As2OSr4 in I4/mmm (-1.5% uniaxial strain along [110]) was studied in revPBE, where its E(ε) − E(0) equals 1.585 meV/atom and its tension-positive uniaxial stress equals -1.202 GPa.
Within PET-MAD-S 1.6+D3(BJ) (machine-learned potential), chalcopyrite CdGeP2 in I-42d (-1.5% uniaxial strain along [100]) is found to have an E(ε) − E(0) of 1.019 meV/atom and a tension-positive uniaxial stress of -0.935 GPa.
Within GFN1-xTB (tight binding), GeSi4 in R-3m (-1.5% biaxial strain in the (0001) plane, other dimensions held) is found to have an E(ε) − E(0) of 6.646 meV/atom and a mean biaxial stress (tension positive) of -3.307 GPa.
CrVO4-type iron orthovanadate (+2.25% shear strain between [010] and [001]) was studied in PET-OMat-S (machine-learned potential), where its E(ε) − E(0) equals 1.122 meV/atom and its stress in shear equals 1.274 GPa.
AuCuSn2 in P-3m1 (-0.8% biaxial strain in the (10-10) plane) was studied in PET-MAD-S 1.6 (machine-learned potential), where its E(ε) − E(0) equals 0.926 meV/atom and its mean biaxial stress (tension positive) equals -0.903 GPa.
Within DFT (PBEsol), GeNi2Si in P21/m (+1% biaxial strain in the (001) plane) (remark: doubtful) is found to have an E(ε) − E(0) of 2.135 meV/atom.
Within MACE-MPA-0 (machine-learned potential), CoNiSi4 in P4/mmm (-1% biaxial strain in the (001) plane) is found to have an E(ε) − E(0) of 1.575 meV/atom and a mean biaxial stress (tension positive) of -1.929 GPa.
O6Sr2TiZr in I4/m (+1.5% biaxial strain in the (110) plane) was studied in rigid-ion Morse (force field), where its E(ε) − E(0) equals 5.456 meV/atom and its mean biaxial stress (tension positive) equals 4.313 GPa.
Within DFT (PBE), Hf2SnGeO8 in Immm (+0.5% biaxial strain in the (100) plane) is found to have an E(ε) − E(0) of 0.577 meV/atom and a mean biaxial stress (tension positive) of 1.549 GPa.
Within DFT (PBE), Al2As2GaInSb2 in Pm (-1.2% biaxial strain in the (001) plane) is found to have an E(ε) − E(0) of 2.814 meV/atom and a mean biaxial stress (tension positive) of -1.314 GPa.
S4SnTi in P-3m1 (+1.6% biaxial strain in the (0001) plane, other dimensions held) was studied in PBE+D3(BJ), where its E(ε) − E(0) equals 5.029 meV/atom and its mean biaxial stress (tension positive) equals 2.559 GPa.
Mn2SSe in C2/m (+0.8% uniaxial strain along [001]) was studied in PET-OMat-S (machine-learned potential), where its E(ε) − E(0) equals 0.178 meV/atom and its tension-positive uniaxial stress equals 0.410 GPa.
Ba2O6SnZr in P4/mmm (-3% uniaxial strain along [001], other dimensions held) was studied in rigid-ion Morse (force field), where its E(ε) − E(0) equals 14.38 meV/atom and its tension-positive uniaxial stress equals -11.28 GPa.
Within DFT (PBEsol), Al3AsP2 in P3m1 (+1% uniaxial strain along [0001]) is found to have an E(ε) − E(0) of 0.932 meV/atom and a tension-positive uniaxial stress of 1.456 GPa.
Within MACE-MPA-0 (machine-learned potential), InSb-IV in Cmcm (+1.6% uniaxial strain along [001]) (remark: doubtful: it relaxed to a cell whose proportions differ from the given one's by over 8%) is found to have an E(ε) − E(0) of 0.539 meV/atom and a tension-positive uniaxial stress of 0.352 GPa.
Nb2WMoS8 in Cm (-3% uniaxial strain along [001]) was studied in DFT-LDA, where its E(ε) − E(0) equals 10.26 meV/atom and its tension-positive uniaxial stress equals -6.366 GPa.